DFT results

At the optB88-vdW level, a (1 0 0)-oriented ordered Si$_{0.5}$Sn$_{0.5}$ surface [C2] (13.2 Å film, hydrogen-capped) shows an ionization potential of 4.78 eV.
According to BEEF-vdW, LaY$_2$Fe$_9$ [R$\bar{3}$m] (remark: doubtful: the average over energy may be far from the value at the Fermi level itself, and can even change the other way) has a density of states within about 0.4 eV of the Fermi level of 1.071 states/eV per atom.
According to optB88-vdW, Ca$_5$Ir$_3$S$_{12}$ [P$\bar{6}$2m] has a calculated band gap of 0.00 eV.
At the optB88-vdW level, a (10$\bar{1}$0)-oriented Mg$_3$Pd$_2$Ag$_3$ surface [P$\bar{6}$2m] (18.8 Å film) (remark: doubtful: it includes the strain energy of another functional's geometry) shows a surface energy of 1.24 J/m².
At the r²SCAN+rVV10 level, ordered MnAsSe$_{2.5}$S$_{1.5}$ [P1] shows a mean distance from S to its 3 nearest neighbours of 2.412 Å.
At the r2SCAN level, a neutral Cu-on-S antisite defect (CuS) in Cu$_3$TeS$_3$F [R3m] (32-atom cell, from the pure elements) (remark: doubtful: it includes the strain energy of another functional's geometry) shows a formation energy of 1.73 eV.
According to r2SCAN, ZrMnIrSi [F-43m] (remark: doubtful) has a mean electron effective mass of 1.33 electron masses.
At the rVV10 level, a sheet of DySI [Pmmn] (2 layers) (remark: not the ground state; doubtful: the cells may be in different spin or electronic states, so their differences needn't come from the stated change) shows a cleavage energy of 0.22 J/m².